Calculated properties

The (11-20) surface of hexagonal WO3 (P6/mmm) (5.0 Å film) was studied in DFT-r2SCAN, where its average nearest-neighbor distance equals 1.807 Å, its extent of the slab's atomic coordinates along the surface normal equals 5.074 Å and its closest atom–atom distance equals 1.722 Å.
Cd$_2$ZnTe$_3$ (Imm2) was studied in r2SCAN+D3(BJ) (remark: doubtful: it includes the strain energy of another functional's geometry), where its formation energy from the elements equals -0.52 eV atom⁻¹.